Crystal	Space group	Functional	E(VB) − E(VB−1) [eV]
Ag5BiTe4	Pmmn	r2SCAN+rVV10	0.00
RbUNbO₆	#74	DFT-r2SCAN	0.00
RbNaHfF₆	#163	DFT-r2SCAN	0.00
Cs₃RbCd₂H₈	#164	DFT-r2SCAN	0.24